First-principles data

1. Ga2SiO4F2 (space group Pnma, #62): HSE06 calculated Eg^dir 6.09 eV, calculated band gap including spin-orbit coupling 6.09 eV, crystal density 4.79 g/cc, decomposition energy (negative if stable) 5 meV/atom
2. La4Ti5Si4O22 (space group C2/m): HSE06 calculated Eg^dir 0.60 eV
3. GdGa3(BO3)4 (space group R32): HSE06 calculated Eg^dir 6.96 eV
4. CuGaSnS4 (space group I-4, #82): HSE06 calculated Eg^dir 2.21 eV, calculated band gap including spin-orbit coupling 2.21 eV, crystal density 4.04 g/cc, decomposition energy (negative if stable) 28 meV/atom
5. K4BeP2 (space group R-3m, #166): HSE06+D3 calculated Eg^dir 2.12 eV, crystal density 1.80 g/cc, decomposition energy (negative if stable) -34 meV/atom
6. TaVO4 (space group I41md, #109): r²SCAN+U calculated Eg^dir 1.36 eV, calculated band gap including spin-orbit coupling 1.26 eV
7. Sb3AsTe6 (space group Cm, #8): HSE06 calculated Eg^dir 0.58 eV, calculated band gap including spin-orbit coupling 0.22 eV
8. Mg2ZrO4 (space group C2/m, #12): HSE06 calculated Eg^dir 5.57 eV
9. Rb2ZnSnTe4 (space group I-42m, #121): HSE06 calculated Eg^dir 1.81 eV
10. rhombohedral NdAlO3: HSE06 (remark: 4f levels left out) calculated Eg^dir 5.80 eV, calculated band gap including spin-orbit coupling 5.72 eV
11. Ti3SnO8 (space group P2, #3): r²SCAN calculated Eg^dir 2.39 eV
12. ZnInPSe (space group R3m, #160): HSE06 calculated Eg^dir 1.72 eV